{"formula": "tetradymite-type Sb2SeTe2", "case": "+3% uniaxial strain parallel to [11-20]", "xc": "PET-MAD-S 1.6+D3(BJ) (machine-learned potential)", "strain energy [meV atom⁻¹]": 4.104, "uniaxial tensile stress (negative in compression) [GPa]": 1.406}
{"formula": "Ag2CoGeO4", "sg": "P-3m1", "xc": "PBE+D2", "remark": "doubtful: it includes the strain energy of another functional's geometry", "ΔEf [eV/atom]": -0.81}
{"formula": "ordered ZrW0.5Mo1.5N3", "sg": "P3m1", "case": "(11-20) in-plane biaxial strain of -2%", "xc": "r2SCAN", "volume per atom [Å³/atom]": 10.5}
{"formula": "Nb2VCN2", "sg": "I4mm", "xc": "MS2", "magnetic moment [μB/atom]": 0.30}
{"formula": "Ag2F3", "sg": "R-3c", "xc": "PBEsol", "density of states within about 0.2 eV of the Fermi energy [states/eV per atom]": 1.082}
{"formula": "NaVS2", "sg": "C2/m", "xc": "PBEsol", "magnetic moment [μB/atom]": 0.00}
{"formula": "WSiC2", "sg": "P3m1", "xc": "revTPSS", "remark": "doubtful: it includes the strain energy of another functional's geometry", "ΔEf [eV/atom]": 0.20}
{"formula": "ordered PtTe0.25S0.75Se", "sg": "P3m1", "xc": "PBEsol", "a-axis length [Å]": 7.443, "c lattice constant [Å]": 4.917, "D_calc [g cm⁻³]": 9.292, "average nearest-neighbor distance [Å]": 2.461}